Computed values

(110)-oriented zincblende GeSi surface [F-43m, cubic], hydrogen-terminated film, 9.8 Å thick by HSE06@PBE -> electron affinity 3.16 eV
GaAlAsP [I212121] by DFT-PBE -> shear modulus (Hill average) 44.44 GPa, Young's modulus (Hill average) 110.5 GPa, energy of mixing from GaAlAs2 and GaAlP2 in the P-4m2 structure 4.064 meV/atom, Poisson's ratio (Hill average) 0.243, Vickers hardness (empirical estimate) 6.711 GPa, longitudinal speed of sound in a polycrystal 5.877 km/s